Computed values

Formula	Space group	System	Functional	Remark	Highest zone-center phonon frequency [cm-1]
calcium diiodide	Pnnm	uniaxial strain ∥ [010]: +1.6%	DFT (PBEsol)	without LO-TO splitting	192
ordered CsSnCl1.5I1.5	P-4m2	-	MACE-MPA-0 (machine-learned potential)	without LO-TO splitting	197
SnSSe	P2/m	-	PBE+D3(BJ)	without LO-TO splitting	303
LuGa2AlO6	Cm	-	SevenNet-l3i5+D3(BJ) (machine-learned potential)	doubtful: it relaxed to a cell whose proportions differ from the given one's by over 8%; without LO-TO splitting	814
ordered Sn0.25Si0.75	P-4m2	+3% biaxial (001) strain at constant perpendicular cell length	GFN1-xTB (tight binding)	without LO-TO splitting	399
strontium scandium tantalum oxide Sr2ScTaO6	C2/c	-	r2SCAN+D3(BJ)	without LO-TO splitting	848
ordered SnSe0.5Te0.5	R-3m	-	DFT (PBE)	without LO-TO splitting	122
magnesium lead aluminum oxide MgPbAl4O8	F-43m	-	MACE-MPA-0 (machine-learned potential)	without LO-TO splitting	781
cesium lithium bismuth bromide Cs2LiBiBr6	Fm-3m	uniaxial strain ∥ [111]: +0.5%	DFT (PBEsol)	without LO-TO splitting	206
4H-copper	P6_3/mmc	uniaxial strain ∥ [11-20]: +1%	GFN1-xTB (tight binding)	without LO-TO splitting	149
ordered SrZr0.5Hf0.5O3	P4mm	-	SevenNet-0 (machine-learned potential)	without LO-TO splitting	764
GeBiSb3S7	P3m1	-	rVV10	without LO-TO splitting	266